Computed values

MgHg2Te3 (Cc, monoclinic) by r2SCAN+rVV10 and r2SCAN (remark: signs depend on the cell's orientation) -> piezo constant e11 0.08 C/m², piezo constant e12 -0.07 C/m², piezo constant e13 0.00 C/m², piezo constant e15 0.06 C/m², piezo constant e24 0.09 C/m², piezo constant e26 -0.07 C/m²
TiO(IO3)2 (Cmc21, orthorhombic) by r2SCAN+rVV10 and r2SCAN (remark: signs depend on the cell's orientation) -> piezo constant e15 0.13 C/m², piezo constant e24 0.05 C/m², piezo constant e31 0.25 C/m², piezo constant e32 0.18 C/m², piezo constant e33 2.16 C/m²
Ca3Ti2O7 (Imm2, orthorhombic) by r²SCAN (remark: signs depend on the cell's orientation) -> piezo constant e15 -4.23 C/m², piezo constant e24 -0.63 C/m², piezo constant e31 -1.00 C/m², piezo constant e32 -0.37 C/m², piezo constant e33 -8.16 C/m²
ordered MgTe0.5Se0.5 (Cm, monoclinic) by r2SCAN+rVV10 and r2SCAN (remark: signs depend on the cell's orientation) -> piezo constant e11 0.22 C/m², piezo constant e12 -0.08 C/m², piezo constant e13 -0.11 C/m², piezo constant e15 0.08 C/m², piezo constant e24 -0.17 C/m², piezo constant e26 -0.08 C/m²
Lu11Y5O24 (C2, monoclinic) by r²SCAN (remark: signs depend on the cell's orientation) -> piezo constant e34 -0.01 C/m², piezo constant e36 0.01 C/m²
ordered Mg0.2Cd0.8S (R3m, rhombohedral) by r2SCAN+rVV10 and r2SCAN (remark: signs depend on the cell's orientation) -> piezo constant e15 0.19 C/m², piezo constant e22 0.28 C/m², piezo constant e31 0.19 C/m², piezo constant e33 -0.40 C/m²
Cu3NbTe3S (R3m, rhombohedral) by r2SCAN+rVV10 and r2SCAN (remark: signs depend on the cell's orientation) -> piezo constant e15 0.09 C/m², piezo constant e22 0.04 C/m², piezo constant e31 0.02 C/m², piezo constant e33 -0.19 C/m²
K3BiS3 (P213, cubic) by r2SCAN+rVV10 and r2SCAN (remark: signs depend on the cell's orientation) -> piezo constant e14 0.04 C/m²
Cu3TaTeS3 (R3m, rhombohedral) by r²SCAN (remark: signs depend on the cell's orientation) -> piezo constant e15 -0.06 C/m², piezo constant e22 -0.11 C/m², piezo constant e31 -0.12 C/m², piezo constant e33 -0.01 C/m²
BaNb2F12 (P1, triclinic) by r²SCAN (remark: signs depend on the cell's orientation) -> piezo constant e21 0.02 C/m², piezo constant e22 0.08 C/m², piezo constant e23 -0.17 C/m², piezo constant e24 -0.02 C/m², piezo constant e25 -0.10 C/m², piezo constant e26 -0.07 C/m²
LaVN3 (P1, triclinic) by r²SCAN (remark: signs depend on the cell's orientation) -> piezo constant e31 -1.33 C/m², piezo constant e32 -0.15 C/m², piezo constant e33 -2.04 C/m², piezo constant e34 0.52 C/m², piezo constant e35 0.30 C/m², piezo constant e36 -0.10 C/m²
LiGaSe2 (Pna21) by r²SCAN (remark: signs depend on the cell's orientation) -> piezo constant e15 -0.10 C/m², piezo constant e24 -0.05 C/m², piezo constant e31 -0.08 C/m², piezo constant e32 -0.11 C/m², piezo constant e33 0.11 C/m²